Crystal	Space group	Case	Theory	Remark	Result
Cd2Cu2Ba2S5	C2/m	-	DFT-PBEsol	doubtful	static dielectric constant ε_0 16.5
HgCd3S3Te	P3m1	-	DFT (LDA)	doubtful: it includes the strain energy of another functional's geometry	formation energy per atom -0.43 eV atom⁻¹
AgLi3Cl4	R3m	biaxially strained by -1% in the (0001) plane	evGW@r2SCAN	-	calculated min. direct gap 5.984 eV
Mo6Ta4TiZr	C2/m	-	WC	-	density of states within about 0.4 eV of the Fermi energy 1.034 states/eV per atom
ZrSn2O6	P-31m	-	DFT-r2SCAN	-	atomic volume 12.2 Å3/atom
Al3LiY3Ge2	P-62m	-	DFT-r2SCAN	-	basal-plane resistivity due to electron-phonon scattering at room temperature 32.88 micro-ohm cm; ρ_c (phonon-limited, 300 K) 38.05 micro-ohm cm; λ_e-ph 0.339; mean free path of electrons at room temperature 7.309 nm
Y2S2Se	Immm	applied [010]–[100] shear of +2.25%	DFT-r2SCAN	without LO-TO splitting	highest Γ-point phonon frequency 309 cm^-1
As2OSe2	P21	-	HISS	-	calculated VBM–CBM gap 1.40 eV